{"compound": "trigonal Te", "space_group": "P3121", "system": "interstitial O, with the pure elements as reservoirs", "method": "HSE06", "remark": "an unsure finite-size correction; a lower state may be missing; not checked against measurements", "formation energy with the Fermi level at midgap [eV]": -0.15, "defect charge state q (E_F at midgap) [e]": 0.00, "formation energy (charge 0, Fermi level at VBM) [eV]": -0.15}
{"compound": "BN", "space_group": "F-43m", "system": "beryllium-on-boron substitution, μ_i = μ_i(pure element) for every species", "method": "r²SCAN with HSE06 band edges", "remark": "not checked against measurements", "formation energy with the Fermi level at midgap [eV]": 0.49, "defect charge state q (E_F at midgap) [e]": -1}
{"compound": "InAl7N8", "space_group": "Cm", "system": "As on Al's site, an ordered alloy, on the 2a site with 4 N neighbours at a mean 1.91 Å, with the pure elements as reservoirs", "method": "rev-vdW-DF2 with HSE06 band edges", "remark": "not checked against measurements", "formation energy with the Fermi level at midgap [eV]": 5.02, "defect charge state q (E_F at midgap) [e]": 2}
{"compound": "Si2ON2", "space_group": "Cmc21", "system": "hydrogen-on-nitrogen substitution, μ_i = μ_i(pure element) for every species", "method": "HSE06", "remark": "not checked against measurements", "formation energy with the Fermi level at midgap [eV]": 5.04, "defect charge state q (E_F at midgap) [e]": 0.00, "formation energy (charge +2, Fermi level at VBM) [eV]": 1.05, "formation energy (charge 0, Fermi level at VBM) [eV]": 5.04, "formation energy (charge -2, Fermi level at VBM) [eV]": 14.93}
{"compound": "beta-SiC", "system": "palladium-on-silicon substitution, μ_i = μ_i(pure element) for every species", "method": "rev-vdW-DF2 with HSE06 band edges", "remark": "not checked against measurements", "formation energy with the Fermi level at midgap [eV]": 5.25, "defect charge state q (E_F at midgap) [e]": 1}
{"compound": "cubic Sc2O3", "system": "phosphorus-on-scandium substitution, Wyckoff site 8a, coordination number 6 with O ligands, mean distance 2.12 Å, each chemical potential equal to the energy per atom of the pure element", "method": "rev-vdW-DF2 with HSE06 band edges", "remark": "not checked against measurements", "formation energy with the Fermi level at midgap [eV]": 6.07, "defect charge state q (E_F at midgap) [e]": 2}
{"compound": "GeSi3", "space_group": "P-4m2", "system": "cadmium-on-germanium substitution, atomically ordered alloy, each species in equilibrium with its pure elemental phase", "method": "r²SCAN with HSE06 band edges", "remark": "not checked against measurements", "formation energy with the Fermi level at midgap [eV]": 2.53, "defect charge state q (E_F at midgap) [e]": -1}
{"compound": "c-Si", "system": "zinc at an interstitial site, μ_i = μ_i(pure element) for every species", "method": "HSE06", "remark": "a lower state may be missing; not checked against measurements", "formation energy with the Fermi level at midgap [eV]": 2.54, "defect charge state q (E_F at midgap) [e]": 1, "formation energy (charge +2, Fermi level at VBM) [eV]": 1.64, "formation energy (charge +1, Fermi level at VBM) [eV]": 1.97, "formation energy (charge 0, Fermi level at VBM) [eV]": 2.69}
{"compound": "zinc-blende GaAs", "space_group": "F-43m", "system": "fluorine-on-arsenic substitution, μ_i = μ_i(pure element) for every species", "method": "HSE06", "remark": "not checked against measurements", "formation energy with the Fermi level at midgap [eV]": -0.54, "defect charge state q (E_F at midgap) [e]": 0.00, "formation energy (charge +2, Fermi level at VBM) [eV]": -1.63, "formation energy (charge 0, Fermi level at VBM) [eV]": -0.54}
{"compound": "paratellurite (TeO2)", "system": "sulfur-on-oxygen substitution, μ_i = μ_i(pure element) for every species", "method": "HSE06", "remark": "not checked against measurements", "formation energy with the Fermi level at midgap [eV]": 2.66, "defect charge state q (E_F at midgap) [e]": 0.00, "formation energy (charge +4, Fermi level at VBM) [eV]": -2.98, "formation energy (charge 0, Fermi level at VBM) [eV]": 2.66, "formation energy (charge -2, Fermi level at VBM) [eV]": 9.20}
{"compound": "In3AlAs4", "space_group": "P-43m", "system": "phosphorus-on-aluminum substitution, atomically ordered alloy, each species in equilibrium with its pure elemental phase", "method": "HSE06", "remark": "not checked against measurements", "formation energy with the Fermi level at midgap [eV]": 2.63, "defect charge state q (E_F at midgap) [e]": 2, "formation energy (charge +2, Fermi level at VBM) [eV]": 1.59, "formation energy (charge +1, Fermi level at VBM) [eV]": 2.30, "formation energy (charge 0, Fermi level at VBM) [eV]": 3.23}
{"compound": "zinc-blende GeSi", "space_group": "F-43m", "system": "Fe on Ge's site, with the pure elements as reservoirs", "method": "r²SCAN with HSE06 band edges", "remark": "not checked against measurements", "formation energy with the Fermi level at midgap [eV]": 2.37, "defect charge state q (E_F at midgap) [e]": 0.00}
{"compound": "YAG (Y3Al5O12)", "space_group": "Ia-3d", "system": "phosphorus at an interstitial site, μ_i = μ_i(pure element) for every species", "method": "r²SCAN with HSE06 band edges", "remark": "a lower state may be missing; an unsure finite-size correction; not checked against measurements", "formation energy with the Fermi level at midgap [eV]": 4.38, "defect charge state q (E_F at midgap) [e]": 3}
{"compound": "bixbyite In2O3", "system": "cerium-on-indium substitution, Wyckoff position 24d, 6 O neighbors, mean distance 2.19 Å, chemical potentials referenced to the elemental phases (Δμ_i = 0)", "method": "r²SCAN with HSE06 band edges", "remark": "not checked against measurements", "formation energy with the Fermi level at midgap [eV]": -5.66, "defect charge state q (E_F at midgap) [e]": 1}
{"compound": "α-GeTe", "space_group": "R3m", "system": "argon at an interstitial site, μ_i = μ_i(pure element) for every species", "method": "r²SCAN+rVV10 with HSE06 band edges", "remark": "a lower state may be missing; the guest may have taken a host atom's site; not checked against measurements", "formation energy with the Fermi level at midgap [eV]": 2.78, "defect charge state q (E_F at midgap) [e]": 0.00}
{"compound": "rhombohedral Bi2Te3", "system": "boron at an interstitial site, μ_i = μ_i(pure element) for every species", "method": "rev-vdW-DF2 with HSE06 band edges", "remark": "a lower state may be missing; not checked against measurements", "formation energy with the Fermi level at midgap [eV]": 2.27, "defect charge state q (E_F at midgap) [e]": 3}